First-principles data

PBE gives Zn2SnGeO6 (R3) a shear modulus (Hill average) of 82.12 GPa, a Young's modulus (Hill average) of 213.7 GPa, an elastic constant C11 of 320.7 GPa, an elastic constant C12 of 142.1 GPa and an elastic constant C13 of 109.4 GPa.
r²SCAN0 predicts that HfGeTi$_{2}$O$_{8}$ (Pmm2) (shear strain of +2.25% between the [010] and [001] directions) has a theoretical smallest direct gap of 4.970 eV.
GFN1-xTB (tight binding) predicts that ordered MoS$_{0.25}$Se$_{1.75}$ (Cm) (remark: doubtful: it relaxed to a cell whose proportions differ from the given one's by over 8%) has a hole mass (harmonic mean over directions) of 1.246 m_e.
PBE predicts that Ba$_{2}$InNbO$_{6}$ (barium indium niobate) (P4/mmm) (+1% (001) biaxial strain) (remark: doubtful) has a mean electron effective mass of 0.47 electron masses.
PW91 gives AlHfC$_{2}$ (R$\bar{3}$m) a formation energy of -0.20 eV per atom.
LDA predicts that Co3Pd (R-3m) (remark: doubtful: it includes the strain energy of another functional's geometry) has a formation energy of 0.12 eV per atom.
PBE predicts that Sn$_{4}$AuPdSb$_{4}$ (C222) (uniaxial [010] strain of -1.2%) has a volume of 26.5 Å³ per atom.
AM05 predicts that FeSi-type ruthenium monosilicide (P2$_{1}$3) has a bulk modulus of 238 GPa.